Calculated properties

When PbSnSTe (P2$_{1}$/m, #11) is calculated with hybrid DFT (HSE06), the mean atomic volume is 30 Å3/atom.
When a neutral Br vacancy (VBr) in KNaTeBr$_{6}$ (P312, #149) (27 atoms/cell) is calculated with TASK, the total spin moment per cell is 1 μB and the largest local spin magnetic moment μ$_{spin}$ is 0.341 μB.
When a Na-for-Y substitution (NaY) (15-fold site) in Mn5Si3-type Y$_{5}$Si$_{3}$ (1 of 20 replaced) is calculated with r²SCAN+SOC, the density of electronic states g(E) within roughly 0.4 eV on either side of the Fermi level is 0.555 states/eV per atom.
We ran hybrid DFT (HSE06) on Sc at the Cu position (Sc(Cu)) in stannite CZGeS (substituted fraction x = 1/8) and found that its calculated largest gap near E$_{F}$ is 1.103 eV and its calculated HOMO-LUMO gap is 0.000 eV. Measurements on undoped Cu2ZnGeS4 (stannite, I-42m) find a band gap of 2.25 eV (300 K, direct).